DFT results

Task: estimate the PBEsol+DMFT result for Er at the La position in LaCuO$_{3}$ [R$\bar{3}$c] (1 in 8).
Answer: largest persistent d-electron local moment in the paramagnet 0.111 Bohr magnetons and max. instantaneous d moment 0.941 Bohr magnetons

Task: estimate the PBEsol+DMFT result for Co substituting for Zn (site 4 of 7) in MgZn7O8 [R3m] (1 in 21).
Answer: largest persistent d-electron local moment in the paramagnet 2.861 Bohr magnetons and max. instantaneous d moment 2.885 Bohr magnetons

Q: What does PBEsol+DMFT give for Zn at the Ni position in SrNiO$_{3}$ [Pm$\bar{3}$m] (1 in 8)?
A: The largest persistent d-electron local moment in the paramagnet is 0.100 Bohr magnetons and the max. instantaneous d moment is 1.213 Bohr magnetons.

Task: estimate the PBEsol+DMFT result for a neutral Ni vacancy defect (next to 2 Co, 4 Fe and 6 Ni) in Fe$_{3}$Co$_{2}$Pt$_{3}$Ni$_{4}$ [Pm] (24-atom cell).
Answer: largest persistent d-electron local moment in the paramagnet 2.680 Bohr magnetons and max. instantaneous d moment 2.863 Bohr magnetons

Q: What does PBEsol+DMFT give for the (001) surface of RhGa4 [P-421c] (13.0 Å film)?
A: The largest persistent d-electron local moment in the paramagnet is 0.039 Bohr magnetons, the max. instantaneous d moment is 1.180 Bohr magnetons and the ratio of the quasiparticle effective mass to the band mass is 1.028.

Task: estimate the PBEsol+DMFT result for Au substituting for Ga in MnGaGe [P4/nmm] (1 in 8).
Answer: largest persistent d-electron local moment in the paramagnet 2.009 Bohr magnetons and max. instantaneous d moment 2.634 Bohr magnetons

Q: What does PBEsol+DMFT give for SrNi$_{2}$F$_{6}$ [P$\bar{3}$1m]?
A: The largest persistent d-electron local moment in the paramagnet is 1.933 Bohr magnetons and the max. instantaneous d moment is 1.949 Bohr magnetons.

Task: estimate the PBEsol+DMFT result for Ga at the B position in LaMn$_{2}$BSi$_{2}$ [P4/mmm] (1 in 4) (remark: doubtful: the result may owe much to the strain of another method's geometry).
Answer: largest persistent d-electron local moment in the paramagnet 1.986 Bohr magnetons and max. instantaneous d moment 2.650 Bohr magnetons

Task: estimate the PBEsol+DMFT result for O at the N position in MnN [I4/mmm] (1 in 16).
Answer: largest persistent d-electron local moment in the paramagnet 3.533 Bohr magnetons and max. instantaneous d moment 3.751 Bohr magnetons

Task: estimate the PBEsol+DMFT result for Gd substituting for Nb in NbS [P3m1] (1 in 18).
Answer: largest persistent d-electron local moment in the paramagnet 0.140 Bohr magnetons and max. instantaneous d moment 1.718 Bohr magnetons

Task: estimate the PBEsol+DMFT result for the (110) surface of MnAuAg [I4mm] (11.8 Å film).
Answer: largest persistent d-electron local moment in the paramagnet 4.007 Bohr magnetons and max. instantaneous d moment 4.066 Bohr magnetons

Q: What does PBEsol+DMFT give for a neutral Mo vacancy defect (site 1 of 2) in Mo$_{3}$VTe$_{8}$ [P$\bar{6}$m2] (36-atom cell)?
A: The largest persistent d-electron local moment in the paramagnet is 0.776 Bohr magnetons and the max. instantaneous d moment is 2.017 Bohr magnetons.

Task: estimate the PBEsol+DMFT result for a neutral La-on-Sr antisite in SrLaTi2O6 [I-42m] (40-atom cell).
Answer: largest persistent d-electron local moment in the paramagnet 0.228 Bohr magnetons and max. instantaneous d moment 1.285 Bohr magnetons

Task: estimate the PBEsol+DMFT result for Nb at the Sc position in rock-salt ScN [Fm$\bar{3}$m] (1 in 16).
Answer: largest persistent d-electron local moment in the paramagnet 0.081 Bohr magnetons and max. instantaneous d moment 1.528 Bohr magnetons

Q: What does PBEsol+DMFT give for Ta$_{2}$VCo$_{3}$ [P6$_{3}$/mmc]?
A: The largest persistent d-electron local moment in the paramagnet is 0.161 Bohr magnetons, the max. instantaneous d moment is 1.835 Bohr magnetons and the ratio of the quasiparticle effective mass to the band mass is 1.216.

Q: What does PBEsol+DMFT give for ordered Hf$_{2}$Zr$_{0.5}$Ti$_{0.5}$N [C2/m]?
A: The largest persistent d-electron local moment in the paramagnet is 0.136 Bohr magnetons, the max. instantaneous d moment is 1.542 Bohr magnetons and the ratio of the quasiparticle effective mass to the band mass is 1.061.

Task: estimate the PBEsol+DMFT result for the (100) surface of Ni4Zn [I4/m] (8.3 Å film).
Answer: largest persistent d-electron local moment in the paramagnet 0.650 Bohr magnetons, max. instantaneous d moment 1.019 Bohr magnetons and ratio of the quasiparticle effective mass to the band mass 2.713

Task: estimate the PBEsol+DMFT result for Mn3Cr5Fe3Si5 [R3m].
Answer: largest persistent d-electron local moment in the paramagnet 1.840 Bohr magnetons, max. instantaneous d moment 2.518 Bohr magnetons and ratio of the quasiparticle effective mass to the band mass 2.797

Q: What does PBEsol+DMFT give for Pd substituting for As in Cu3AsS4 [P-43m] (1 in 4)?
A: The largest persistent d-electron local moment in the paramagnet is 0.183 Bohr magnetons and the max. instantaneous d moment is 0.973 Bohr magnetons.

Task: estimate the PBEsol+DMFT result for a neutral H interstitial defect in Rh$_{2}$Ga$_{2}$Ge [P$\bar{3}$m1] (30-atom cell).
Answer: largest persistent d-electron local moment in the paramagnet 0.049 Bohr magnetons and max. instantaneous d moment 1.168 Bohr magnetons

Q: What does PBEsol+DMFT give for a neutral Au vacancy defect in CrAuSe$_{4}$ [P2/m] (24-atom cell)?
A: The largest persistent d-electron local moment in the paramagnet is 3.316 Bohr magnetons and the max. instantaneous d moment is 3.525 Bohr magnetons.

Q: What does PBEsol+DMFT give for BaFeSi$_{3}$ [I4mm]?
A: The largest persistent d-electron local moment in the paramagnet is 0.707 Bohr magnetons and the max. instantaneous d moment is 1.836 Bohr magnetons.

Q: What does PBEsol+DMFT give for ZrMoS$_{2}$Te$_{2}$ [Cm]?
A: The largest persistent d-electron local moment in the paramagnet is 0.296 Bohr magnetons and the max. instantaneous d moment is 1.815 Bohr magnetons.

Q: What does PBEsol+DMFT give for CrTiWN$_{3}$ [P3m1]?
A: The largest persistent d-electron local moment in the paramagnet is 0.840 Bohr magnetons and the max. instantaneous d moment is 2.086 Bohr magnetons.

Task: estimate the PBEsol+DMFT result for a (010)-oriented surface of MnCu$_{2}$Zn$_{6}$ [C2/m] (3.8 Å film) (remark: not the ground state).
Answer: largest persistent d-electron local moment in the paramagnet 3.443 Bohr magnetons and max. instantaneous d moment 3.558 Bohr magnetons

Q: What does PBEsol+DMFT give for CoPd2Ni5 [R3m]?
A: The largest persistent d-electron local moment in the paramagnet is 1.480 Bohr magnetons and the max. instantaneous d moment is 1.855 Bohr magnetons.

Q: What does PBEsol+DMFT give for a (10$\bar{1}$0)-oriented surface of Sc$_{2}$Co$_{3}$Al [P6$_{3}$/mmc] (8.7 Å film)?
A: The largest persistent d-electron local moment in the paramagnet is 0.632 Bohr magnetons, the max. instantaneous d moment is 1.468 Bohr magnetons and the ratio of the quasiparticle effective mass to the band mass is 1.516.

Q: What does PBEsol+DMFT give for Ni at the W position in D019 WIr$_{3}$ (1 in 6)?
A: The largest persistent d-electron local moment in the paramagnet is 0.415 Bohr magnetons and the max. instantaneous d moment is 1.057 Bohr magnetons.

Q: What does PBEsol+DMFT give for As at the Se position (next to 3 Cr and 1 Cu) in CuInCr$_{4}$Se$_{8}$ [I$\bar{4}$m2] (1 in 16)?
A: The largest persistent d-electron local moment in the paramagnet is 3.200 Bohr magnetons and the max. instantaneous d moment is 3.421 Bohr magnetons.

Task: estimate the PBEsol+DMFT result for MnFe2Ni [R-3m].
Answer: largest persistent d-electron local moment in the paramagnet 0.817 Bohr magnetons, max. instantaneous d moment 2.121 Bohr magnetons and ratio of the quasiparticle effective mass to the band mass 1.967

Task: estimate the PBEsol+DMFT result for P at the As position (site 2 of 3) in Sr$_{2}$MnCu$_{3}$As$_{4}$ [P$\bar{4}$m2] (1 in 16) (remark: not the ground state).
Answer: largest persistent d-electron local moment in the paramagnet 3.734 Bohr magnetons and max. instantaneous d moment 3.837 Bohr magnetons

Task: estimate the PBEsol+DMFT result for a neutral Ni self-interstitial in NiSn$_{2}$ [Fm$\bar{3}$m] (24-atom cell).
Answer: largest persistent d-electron local moment in the paramagnet 0.053 Bohr magnetons and max. instantaneous d moment 0.948 Bohr magnetons